[r²SCAN+rVV10] otherwise bare InP(111)A-(2 × 2) surface, reaction H* → H(g) (desorption of a radical) at a surface In atom, with a bare neighbouring P atom, 1.80 nm² surface cell: length of the In-H bond before it breaks = 1.74 Å